ωB97M-V//PBE0-D3(BJ) in PySCF predicts that the gas-phase reaction GeCl2(OiPr)2 → GeCl(OiPr)2 + Cl has a BDE_298 of 402.1 kJ mol⁻¹.
r²SCAN-D4//PBE0-D3(BJ) gives the gas-phase reaction ZnHF → ZnH + F a BDE_298 of 532.2 kJ mol⁻¹.
ωB97M-V//PBE0-D3(BJ) gives the gas-phase reaction AlH2(CF3) → AlH(CF3) + H (remark: not checked against measurements) a BDE_298 of 358.4 kJ mol⁻¹, a G(products) − G(reactants) at 298 K and 1 bar of 326 kJ mol⁻¹, a G(products) − G(reactants) at 500 K and 1 bar of 302 kJ mol⁻¹ and a G(products) − G(reactants) at 700 K and 1 bar of 279 kJ mol⁻¹.
ωB97M(2)//PBE0-D3(BJ) predicts that the gas-phase reaction PH2(OH) → PH2 + OH (remark: not checked against measurements) has a BDE_298 of 375.7 kJ mol⁻¹.
CCSD(T)//PBE0-D3(BJ) predicts that the gas-phase reaction ReCp(CO)2(NMe3) → ReCp(CO)2 + NMe3 (remark: not checked against measurements) has a BDE_298 of 186.4 kJ mol⁻¹.
r²SCAN-D4//PBE0-D3(BJ) gives the gas-phase reaction AlH2(NiPr2) → AlH2 + NiPr2 (remark: not checked against measurements) a BDE_298 of 360.4 kJ mol⁻¹.
PBE0-D3(BJ) gives the gas-phase reaction ZrHCl3 → ZrHCl2 + Cl (remark: not checked against measurements) a BDE_298 of 493.1 kJ mol⁻¹ and a ΔS_rxn at 298 K and 1 bar of 144 J/(mol K).
ωB97M-V//PBE0-D3(BJ) predicts that the gas-phase reaction PH2(OiPr) → PH2 + OiPr (remark: not checked against measurements) has a BDE_298 of 337.9 kJ mol⁻¹, a G(products) − G(reactants) at 298 K and 1 bar of 288 kJ mol⁻¹, a G(products) − G(reactants) at 500 K and 1 bar of 253 kJ mol⁻¹ and a G(products) − G(reactants) at 700 K and 1 bar of 219 kJ mol⁻¹.
r²SCAN-D4//PBE0-D3(BJ) gives the gas-phase reaction Zr(NiPr2)(OMe)3 → Zr(OMe)3 + NiPr2 (remark: not checked against measurements) a BDE_298 of 328.6 kJ mol⁻¹.
ωB97M(2)//PBE0-D3(BJ) predicts that the gas-phase reaction ZrH4 → ZrH3 + H (remark: not checked against measurements) has a BDE_298 of 300.3 kJ mol⁻¹.
r²SCAN-D4//PBE0-D3(BJ) gives the gas-phase reaction BaI2 → BaI + I (remark: not checked against measurements) a BDE_298 of 364.7 kJ mol⁻¹.
PBE0-D3(BJ) gives the gas-phase reaction Bi(CF3)3 → Bi(CF3)2 + CF3 (remark: not checked against measurements) a BDE_298 of 185.8 kJ mol⁻¹ and a ΔS_rxn at 298 K and 1 bar of 185 J/(mol K).
r²SCAN-D4//PBE0-D3(BJ) gives the gas-phase reaction BiMe2I → BiMe2 + I (remark: not checked against measurements) a BDE_298 of 220.1 kJ mol⁻¹.
PBE0-D3(BJ) predicts that the gas-phase reaction HfCl4(py) → HfCl4 + pyridine (py: pyridine) (remark: not checked against measurements) has a BDE_298 of 93.2 kJ mol⁻¹ and a ΔS_rxn at 298 K and 1 bar of 153 J/(mol K).
ωB97M-V//PBE0-D3(BJ) gives the gas-phase reaction Zr(NMe2)3(Me-amd) → Zr(NMe2)3 + Me-amd (Me-amd: N,N'-dimethylacetamidinato) (remark: not checked against measurements) a BDE_298 of 449.5 kJ mol⁻¹, a G(products) − G(reactants) at 298 K and 1 bar of 393 kJ mol⁻¹, a G(products) − G(reactants) at 500 K and 1 bar of 353 kJ mol⁻¹ and a G(products) − G(reactants) at 700 K and 1 bar of 313 kJ mol⁻¹.
CCSD(T)//PBE0-D3(BJ) predicts that the gas-phase reaction ZnMe(tBu) → ZnMe + tBu (remark: the same calculation in ωB97M-V missed its lab check) has a BDE_298 of 271.4 kJ mol⁻¹.
ωB97M-V//PBE0-D3(BJ) predicts that the gas-phase reaction WO2(OMe)2 → WO2(OMe) + OMe (remark: not checked against measurements) has a BDE_298 of 433.5 kJ mol⁻¹, a G(products) − G(reactants) at 298 K and 1 bar of 380 kJ mol⁻¹, a G(products) − G(reactants) at 500 K and 1 bar of 343 kJ mol⁻¹ and a G(products) − G(reactants) at 700 K and 1 bar of 305 kJ mol⁻¹.
CCSD(T)//PBE0-D3(BJ) gives the gas-phase reaction Y(tBu)3 → Y(tBu)2 + tBu (remark: not checked against measurements) a BDE_298 of 246.9 kJ mol⁻¹.
ωB97M(2)//PBE0-D3(BJ) gives the gas-phase reaction GeMe3(OSiH3) → GeMe3 + OSiH3 (remark: not checked against measurements) a BDE_298 of 475.8 kJ mol⁻¹.
ωB97M(2)//PBE0-D3(BJ) gives the gas-phase reaction LaCl3 → LaCl2 + Cl (remark: not checked against measurements) a BDE_298 of 512.9 kJ mol⁻¹.
PBE0-D3(BJ) gives the gas-phase reaction InCl2(OH) → InCl2 + OH (remark: not checked against measurements) a BDE_298 of 326.4 kJ mol⁻¹ and a ΔS_rxn at 298 K and 1 bar of 146 J/(mol K).
r²SCAN-D4//PBE0-D3(BJ) gives the gas-phase reaction WO2Et2 → WO2Et + Et a BDE_298 of 291.4 kJ mol⁻¹.
ωB97M-V//PBE0-D3(BJ) gives the gas-phase reaction PEt2 → PEt + Et a BDE_298 of 280.9 kJ mol⁻¹, a G(products) − G(reactants) at 298 K and 1 bar of 225 kJ mol⁻¹, a G(products) − G(reactants) at 500 K and 1 bar of 185 kJ mol⁻¹ and a G(products) − G(reactants) at 700 K and 1 bar of 145 kJ mol⁻¹.
ωB97M-V//PBE0-D3(BJ) predicts that the gas-phase reaction AlEt3(OMe2) → AlEt3 + Me2O (remark: this method missed its lab check) has a BDE_298 of 85.7 kJ mol⁻¹, a G(products) − G(reactants) at 298 K and 1 bar of 39 kJ mol⁻¹, a G(products) − G(reactants) at 500 K and 1 bar of 6 kJ mol⁻¹ and a G(products) − G(reactants) at 700 K and 1 bar of -25 kJ mol⁻¹.